DFT results

[DFT-r2SCAN] hexagonal Zr5Pb3O (P63/mcm): mean Bader basin volume V_Bader of Zr = 16.6 Å^3, mean Bader basin volume V_Bader of Pb = 29.8 Å^3, mean Bader basin volume V_Bader of O = 12.0 Å^3
[r2SCAN+rVV10] monoclinic C14H14N4O2 (P21/c): mean Bader basin volume V_Bader of C = 9.3 Å^3, mean Bader basin volume V_Bader of H = 5.5 Å^3, mean Bader basin volume V_Bader of O = 18.1 Å^3, mean Bader basin volume V_Bader of N = 14.4 Å^3
[DFT-r2SCAN] tetragonal FePd12Cu3 (P4/mmm): mean Bader basin volume V_Bader of Fe = 10.5 Å^3, mean Bader basin volume V_Bader of Pd = 15.3 Å^3, mean Bader basin volume V_Bader of Cu = 11.2 Å^3
[DFT-r2SCAN] Y3RuIn2 (Cmmm): mean Bader basin volume V_Bader of Y = 16.7 Å^3, mean Bader basin volume V_Bader of Ru = 30.5 Å^3, mean Bader basin volume V_Bader of In = 31.9 Å^3
[DFT-r2SCAN] trigonal PbZn2F6 (P-31m): mean Bader basin volume V_Bader of Pb = 22.3 Å^3, mean Bader basin volume V_Bader of Zn = 8.6 Å^3, mean Bader basin volume V_Bader of F = 15.0 Å^3
[r2SCAN+rVV10] monoclinic Tl3TiBr7 (Cm): mean Bader basin volume V_Bader of Tl = 32.1 Å^3, mean Bader basin volume V_Bader of Ti = 9.3 Å^3, mean Bader basin volume V_Bader of Br = 36.4 Å^3
[DFT-r2SCAN] orthorhombic Sr4Cu3Si (Pmm2): mean Bader basin volume V_Bader of Sr = 23.6 Å^3, mean Bader basin volume V_Bader of Cu = 32.0 Å^3, mean Bader basin volume V_Bader of Si = 36.0 Å^3
[DFT-r2SCAN] Y3PO3 (C2/m): mean Bader basin volume V_Bader of Y = 13.7 Å^3, mean Bader basin volume V_Bader of P = 33.2 Å^3, mean Bader basin volume V_Bader of O = 15.2 Å^3
[r2SCAN+rVV10] tetragonal Cs2Yb2BiP (P4mm): mean Bader basin volume V_Bader of Cs = 42.8 Å^3, mean Bader basin volume V_Bader of Yb = 20.6 Å^3, mean Bader basin volume V_Bader of Bi = 56.6 Å^3, mean Bader basin volume V_Bader of P = 45.6 Å^3
[DFT-r2SCAN] Hf2V4Al3C3 (C2/c): mean Bader basin volume V_Bader of Hf = 14.0 Å^3, mean Bader basin volume V_Bader of V = 10.2 Å^3, mean Bader basin volume V_Bader of Al = 17.7 Å^3, mean Bader basin volume V_Bader of C = 11.4 Å^3
[DFT-r2SCAN] orthorhombic La3ScSi2 (Immm): mean Bader basin volume V_Bader of La = 26.9 Å^3, mean Bader basin volume V_Bader of Sc = 16.5 Å^3, mean Bader basin volume V_Bader of Si = 35.2 Å^3
[r2SCAN+U] monoclinic MnGaAm2O6 (P21/c): mean Bader basin volume V_Bader of Mn = 7.6 Å^3, mean Bader basin volume V_Bader of Ga = 6.8 Å^3, mean Bader basin volume V_Bader of Am = 16.7 Å^3, mean Bader basin volume V_Bader of O = 11.6 Å^3
[DFT-r2SCAN] rhombohedral Tl6PoO6 (R-3): mean Bader basin volume V_Bader of Tl = 27.8 Å^3, mean Bader basin volume V_Bader of Po = 12.0 Å^3, mean Bader basin volume V_Bader of O = 13.9 Å^3
[r2SCAN+rVV10] monoclinic In3SnI5 (P21/c): mean Bader basin volume V_Bader of In = 29.0 Å^3, mean Bader basin volume V_Bader of Sn = 26.2 Å^3, mean Bader basin volume V_Bader of I = 44.6 Å^3
[DFT-r2SCAN] monoclinic Mg3Ga3Al (C2/m): mean Bader basin volume V_Bader of Mg = 7.5 Å^3, mean Bader basin volume V_Bader of Ga = 33.1 Å^3, mean Bader basin volume V_Bader of Al = 13.8 Å^3
[r2SCAN+rVV10] SrCdBi2 (I4/mmm): mean Bader basin volume V_Bader of Sr = 20.8 Å^3, mean Bader basin volume V_Bader of Cd = 23.7 Å^3, mean Bader basin volume V_Bader of Bi = 39.6 Å^3
[DFT-r2SCAN] VCo (Pm-3m): mean Bader basin volume V_Bader of V = 10.1 Å^3, mean Bader basin volume V_Bader of Co = 14.0 Å^3
[DFT-r2SCAN] cubic CaScAgAu (F-43m): mean Bader basin volume V_Bader of Ca = 12.8 Å^3, mean Bader basin volume V_Bader of Sc = 12.9 Å^3, mean Bader basin volume V_Bader of Ag = 27.6 Å^3, mean Bader basin volume V_Bader of Au = 32.4 Å^3
[DFT-r2SCAN] cubic Pt2ZrIn (Fm-3m): mean Bader basin volume V_Bader of Pt = 22.0 Å^3, mean Bader basin volume V_Bader of Zr = 12.8 Å^3, mean Bader basin volume V_Bader of In = 15.6 Å^3
[r2SCAN+U] cubic GaPuF6 (Fm-3m): mean Bader basin volume V_Bader of Ga = 6.4 Å^3, mean Bader basin volume V_Bader of Pu = 19.6 Å^3, mean Bader basin volume V_Bader of F = 16.7 Å^3
[DFT-r2SCAN] tetragonal Mg2NiCu5 (P4/mmm): mean Bader basin volume V_Bader of Mg = 5.1 Å^3, mean Bader basin volume V_Bader of Ni = 15.2 Å^3, mean Bader basin volume V_Bader of Cu = 15.2 Å^3
[r2SCAN+rVV10] Li2Pb3CeSe6 (C2/m): mean Bader basin volume V_Bader of Li = 4.3 Å^3, mean Bader basin volume V_Bader of Pb = 25.0 Å^3, mean Bader basin volume V_Bader of Ce = 19.6 Å^3, mean Bader basin volume V_Bader of Se = 34.8 Å^3
[DFT-r2SCAN] rhombohedral ScNi9In2 (R-3m): mean Bader basin volume V_Bader of Sc = 10.8 Å^3, mean Bader basin volume V_Bader of Ni = 12.5 Å^3, mean Bader basin volume V_Bader of In = 16.2 Å^3
[DFT-r2SCAN] Rh2O3 (Pbca): mean Bader basin volume V_Bader of Rh = 11.8 Å^3, mean Bader basin volume V_Bader of O = 9.4 Å^3
[r2SCAN+rVV10] triclinic Rb2MoS3 (P-1): mean Bader basin volume V_Bader of Rb = 28.8 Å^3, mean Bader basin volume V_Bader of Mo = 16.4 Å^3, mean Bader basin volume V_Bader of S = 36.2 Å^3
[DFT-r2SCAN] orthorhombic LaAg3Ga2 (Cmmm): mean Bader basin volume V_Bader of La = 23.2 Å^3, mean Bader basin volume V_Bader of Ag = 20.0 Å^3, mean Bader basin volume V_Bader of Ga = 18.7 Å^3
[DFT-r2SCAN] Sc3Pd2Ga7 (Cmmm): mean Bader basin volume V_Bader of Sc = 12.2 Å^3, mean Bader basin volume V_Bader of Pd = 22.8 Å^3, mean Bader basin volume V_Bader of Ga = 18.5 Å^3
[DFT-r2SCAN] orthorhombic Y3VB7 (Cmcm): mean Bader basin volume V_Bader of Y = 13.8 Å^3, mean Bader basin volume V_Bader of V = 9.4 Å^3, mean Bader basin volume V_Bader of B = 11.2 Å^3
[r2SCAN+rVV10] triclinic tin(II) thiocyanate (P-1): mean Bader basin volume V_Bader of Sn = 24.2 Å^3, mean Bader basin volume V_Bader of C = 10.8 Å^3, mean Bader basin volume V_Bader of N = 18.3 Å^3, mean Bader basin volume V_Bader of S = 27.0 Å^3
[DFT-r2SCAN] monoclinic Ba5Ag2Au5 (C2/m): mean Bader basin volume V_Bader of Ba = 28.7 Å^3, mean Bader basin volume V_Bader of Ag = 26.4 Å^3, mean Bader basin volume V_Bader of Au = 36.0 Å^3
[DFT-r2SCAN] Ni3CoS4 (P-43m): mean Bader basin volume V_Bader of Ni = 11.7 Å^3, mean Bader basin volume V_Bader of Co = 9.8 Å^3, mean Bader basin volume V_Bader of S = 21.6 Å^3
[DFT-r2SCAN] orthorhombic La2CuZn5 (Cmcm): mean Bader basin volume V_Bader of La = 23.3 Å^3, mean Bader basin volume V_Bader of Cu = 22.2 Å^3, mean Bader basin volume V_Bader of Zn = 18.6 Å^3